We ran HISS on Ge on Si's site next to interstitial H in alpha-quartz SiO2 [P3221] (net spin 0 μB at charge +1 and 1 μB at charge 0) (remark: it has rearranged away from the named sites; one charge is never the lowest (negative U); one vibration describes it poorly; such values missed their lab check) and found that its Huang–Rhys factor in charge state +1, starting from the geometry of charge state 0 is 90, its 1D effective phonon energy ħΩ, charge +1, +1/0 CCD is 36 meV, its Huang–Rhys factor in charge state 0, starting from the geometry of charge state +1 is 84, its 1D effective phonon energy ħΩ, charge 0, +1/0 CCD is 30 meV and its emission FWHM at 0 K for hole capture in charge state 0 is 0.59 eV.